Formula & Symmetry & Case & Method & Result & experimental value \\
\hline
chalcopyrite magnesium germanium phosphide & - & Ir replacing Mg, 1 in every 10 substituted & PBEsol & calculated largest spacing between adjacent energy levels near the Fermi level 0.458 eV; calculated energy separation between the highest filled and lowest empty states 0.000 eV & undoped MgGeP2 (sphalerite, F-43m): band gap = 2.0 eV \\
Ta₄CoRu₇Al₄ intermetallic & P-43m & - & PBEsol & theoretical density 11.69 g cm⁻³; mean nearest-neighbor separation 2.630 Å; unit-cell edge length a 6.100 Å; mean Co–neighbor distance (8 nearest neighbors) 2.619 Å; mean Ru–neighbor distance (8 nearest neighbors) 2.644 Å & - \\